Computed values

Q: What does r²SCAN+rVV10 give for a single Cu adatom on Nb(110)?
A: The distance to the nearest Nb atom (at its lowest site) is 2.57 Å, the height above the clean surface's outermost atom (at its lowest site) is 1.92 Å, the Bader charge (at its lowest site) is -0.46 e and the magnitude of its Hirshfeld spin moment (at its lowest site) is 0.00 μB.